Formula; Symmetry; System; Theory; Remark; Result
orthorhombic Ni2Pd2Cu; Cmcm; -; optB86b-vdW; -; calculated band gap 0.00 eV
scheelite-type ScVO4; I41/a; (001) surface, 7.9 Å film; HISS; -; ionization energy 9.60 eV
wolframite-type ScTaO4; P2/c; Mn-for-Ta substitution, substituted fraction x = 1/8; DFT-r2SCAN; -; "net spin moment of the cell 2 μB; largest spin moment on one atom 2.038 μB"
rhombohedral Ti2VMoC4; R3m; Al-for-Ti substitution (site 1 of 2), substituted fraction x = 1/8; HISS; doubtful: the cells may differ in a second way, such as a distortion that only some of them made, so their differences needn't come from the stated change; density of states within about 0.4 eV of the Fermi level 0.190 states/eV per atom